With DFT-r2SCAN, we obtain for hexagonal MgCuIn (P6̄2m, no. 189) a Cu 3d contribution to N(E_F) in states per eV per Cu atom of 0.058, an In 5s contribution to N(E_F) in states per eV per In atom of 0.075 and an In 5p contribution to N(E_F) in states per eV per In atom of 0.43.
With DFT-r2SCAN, we obtain for orthorhombic YMg₄Zn₂ (Cmmm, no. 65) an Y 4d contribution to N(E_F) in states per eV per Y atom of 1.09 and a Zn 3d contribution to N(E_F) in states per eV per Zn atom of 0.008.
With DFT-r2SCAN, we obtain for Ca2Cu3Ge2 (C2/m) a Ca 3d contribution to N(E_F) in states per eV per Ca atom of 0.27, a Cu 3d contribution to N(E_F) in states per eV per Cu atom of 0.10, a Ge 4s contribution to N(E_F) in states per eV per Ge atom of 0.039 and a Ge 4p contribution to N(E_F) in states per eV per Ge atom of 0.38.
With DFT-r2SCAN, we obtain for tetragonal ZrTa₂Al (P4mm, no. 99) a Zr 4d contribution to N(E_F) in states per eV per Zr atom of 0.72, a Ta 5d contribution to N(E_F) in states per eV per Ta atom of 0.71 and an Al 3p contribution to N(E_F) in states per eV per Al atom of 0.39.
Calculations on tetragonal Ti₂ZnSb₃ (P4̄m2, no. 115) with DFT-r2SCAN yield a Ti 3d contribution to N(E_F) in states per eV per Ti atom of 1.16, a Zn 3d contribution to N(E_F) in states per eV per Zn atom of 0.015, a Sb 5s contribution to N(E_F) in states per eV per Sb atom of 0.006 and a Sb 5p contribution to N(E_F) in states per eV per Sb atom of 0.19.
Calculations on HfBe (Cmcm) with DFT-r2SCAN yield a Hf 5d contribution to N(E_F) in states per eV per Hf atom of 1.19.
Calculations on tetragonal BaSr₂Pt₂ (P4/mbm, no. 127) with DFT-r2SCAN yield a Ba 5d contribution to N(E_F) in states per eV per Ba atom of 0.30, a Sr 4d contribution to N(E_F) in states per eV per Sr atom of 0.13 and a Pt 5d contribution to N(E_F) in states per eV per Pt atom of 0.054.
With DFT-r2SCAN, we obtain for rhombohedral Zr₃O₂ (R3̄c, no. 167) a Zr 4d contribution to N(E_F) in states per eV per Zr atom of 0.24 and an O 2p contribution to N(E_F) in states per eV per O atom of 0.021.
Calculations on orthorhombic Nb₂Cr₄Si₅ (Ibam, no. 72) with DFT-r2SCAN yield a Nb 4d contribution to N(E_F) in states per eV per Nb atom of 0.75, a Cr 3d contribution to N(E_F) in states per eV per Cr atom of 0.91 and a Si 3p contribution to N(E_F) in states per eV per Si atom of 0.077.
Calculations on NiPt6Cu (P4/mmm) with DFT-r2SCAN yield a Ni 3d contribution to N(E_F) in states per eV per Ni atom of 1.32, a Pt 5d contribution to N(E_F) in states per eV per Pt atom of 0.81 and a Cu 3d contribution to N(E_F) in states per eV per Cu atom of 0.17.
Calculations on monoclinic Ba₂Ca₃Sn₄ (P2₁/c, no. 14) with DFT-r2SCAN yield a Ba 5d contribution to N(E_F) in states per eV per Ba atom of 0.66, a Ca 3d contribution to N(E_F) in states per eV per Ca atom of 0.57, a Sn 5s contribution to N(E_F) in states per eV per Sn atom of 0.006 and a Sn 5p contribution to N(E_F) in states per eV per Sn atom of 1.17.
Calculations on SrScZn2 (P4/mmm) with DFT-r2SCAN yield a Sr 4d contribution to N(E_F) in states per eV per Sr atom of 0.72, a Sc 3d contribution to N(E_F) in states per eV per Sc atom of 1.07 and a Zn 3d contribution to N(E_F) in states per eV per Zn atom of 0.010.
With DFT-r2SCAN, we obtain for triclinic Mg₁₃Pt₂ (P1̄, no. 2) a Pt 5d contribution to N(E_F) in states per eV per Pt atom of 0.11.
Calculations on tetragonal PtCuIn (P4/nmm, no. 129) with DFT-r2SCAN yield a Pt 5d contribution to N(E_F) in states per eV per Pt atom of 0.27, a Cu 3d contribution to N(E_F) in states per eV per Cu atom of 0.13, an In 5s contribution to N(E_F) in states per eV per In atom of 0.16 and an In 5p contribution to N(E_F) in states per eV per In atom of 0.32.
With DFT-r2SCAN, we obtain for rhombohedral BiZnF₆ (R3̄, no. 148) a Bi 6s contribution to N(E_F) in states per eV per Bi atom of 0.68, a Bi 6p contribution to N(E_F) in states per eV per Bi atom of 0.008, a Zn 3d contribution to N(E_F) in states per eV per Zn atom of 0.10 and a F 2p contribution to N(E_F) in states per eV per F atom of 0.22.
With DFT-r2SCAN, we obtain for rhombohedral Y₂Ir₅B₂ (R3̄m, no. 166) an Y 4d contribution to N(E_F) in states per eV per Y atom of 0.32, an Ir 5d contribution to N(E_F) in states per eV per Ir atom of 0.37 and a B 2p contribution to N(E_F) in states per eV per B atom of 0.14.